Crystal & Symmetry & Case & Functional & Remark & Result \\
\hline
molybdenite (MoS2) & P63/mmc & neutral V_S, 24-atom cell, S-rich growth conditions & r2SCAN+rVV10 & doubtful: it includes the strain energy of another functional's geometry & E_f 3.2 eV \\
Hf2 S4 Se2 Zr1 & C2/m & - & PET-OMAD-S+D3(BJ) (machine-learned potential) & - & Voigt–Reuss–Hill shear modulus 32.56 GPa; Young's modulus (Voigt–Reuss–Hill average) 78.91 GPa; polycrystalline Poisson's ratio ν (Hill average) 0.212 \\
TiNiAl2 & I4/mmm & - & GGA-PBE & - & unit-cell parameter a 4.320 Å; unit-cell parameter c 6.087 Å; ρ 4.693 g cm⁻³; average nearest-neighbor distance 2.642 Å; shortest nearest-neighbor distance 2.642 Å \\
C1 N1 Ti4 & Cmmm & W_Ti (next to 2 C and 1 N), substituted fraction x = 1/16 & GGA-PBE & doubtful: it includes the strain energy of another functional's geometry & ΔE_sub 0.7 eV \\
TiMoC & P3m1 & (11-20) surface, 6.0 Å film & GGA-PBEsol & - & average nearest-neighbor distance 2.036 Å; film thickness t from the outermost nuclear positions 4.486 Å; shortest nearest-neighbor distance 1.969 Å \\
ZrPtSi2 & Pmma & neutral Zr-on-Pt antisite, 32-atom cell, from the pure elements & r²SCAN & doubtful: it includes the strain energy of another functional's geometry & E_f 1.4 eV \\
ordered Sn0.75Ge0.25O2 & Immm & In_Sn (site 2 of 2), substituted fraction x = 1/6 & GGA-PBEsol & - & ΔE_sub 2.3 eV \\
GaPb2Sn2 & P2/c & - & GGA-PBEsol & - & formation energy per atom 0.0 eV atom⁻¹ \\